Calculated properties

HSE06 hybrid DFT predicts that the (10-10) MgPb2S2Se surface (space group P-3m1, trigonal) (14.0 Å film) has an average nearest-neighbor distance of 2.704 Å, an extent of the slab's atomic coordinates along the surface normal of 12.80 Å and a shortest nearest-neighbor distance of 2.499 Å. r2SCAN meta-GGA predicts that the (110) surface of TiCo2Si (space group Fm-3m) (8.0 Å film) has an average nearest-neighbor distance of 2.408 Å, an extent of the slab's atomic coordinates along the surface normal of 6.232 Å and a shortest nearest-neighbor distance of 2.348 Å. DFT (PBEsol) predicts that the (110) intermetallic CrPd4Au4 surface (space group I4/mmm, tetragonal) (11.9 Å film) (remark: not the ground state) has a vacuum work function of 5.20 eV. r²SCAN-L predicts that the (100) intermetallic Zr4IrGa surface (space group I422, tetragonal) (9.9 Å film) has an average DOS within approximately ±0.2 eV of the Fermi level of 1.108 states/eV per atom. r2SCAN meta-GGA gives intermetallic Ni8CuAu (space group C2/m, monoclinic) a theoretical density of 10.67 g/cc, an average nearest-neighbor distance of 2.432 Å, an a of 4.328 Å, a unit-cell parameter b of 12.82 Å, a cell length c of 4.325 Å and a conventional unit cell angle β of 108.7 °. r2SCAN meta-GGA gives Sn substituting for Al (site 1 of 3) in AgAl5 (space group P4/mmm) (1 in 20) (remark: doubtful) an average DOS within approximately ±0.4 eV of the Fermi level of 0.329 states/eV per atom. PET-OMat-S+D3(BJ) (machine-learned potential) predicts that Au2BrI (space group P42cm, tetragonal) (remark: without LO-TO splitting) has a top zone-centre optical mode of 221 cm^-1. DFT (PBEsol) gives intermetallic Ta2W5 (space group C2/m, monoclinic) an average DOS within approximately ±0.4 eV of the Fermi level of 0.426 states/eV per atom. HSE06 hybrid DFT predicts that the (100) facet of indium titanium oxide In2TiO3 (space group Pnma, orthorhombic) (17.9 Å film) has an electron affinity χ of 3.09 eV. DFT (PBEsol) gives Co5CuAl6 (space group Cmmm) an average DOS within approximately ±0.4 eV of the Fermi level of 0.550 states/eV per atom, a spin polarization near the Fermi level of 5.49 % and a max. atomic spin moment ms of 0.194 μB. DFT (PBEsol) predicts that a neutral Ca-on-Sc antisite (site 1 of 2) in calcium scandium selenide CaSc4Se5 (space group C2/m, monoclinic) (30-atom cell, from the pure elements) has an E_form of -0.51 eV. DFT (PBEsol) predicts that the (110) intermetallic Ru2CoCuAl4 surface (space group P4mm, tetragonal) (4.2 Å film) has a surface formation energy of 2.25 J/m².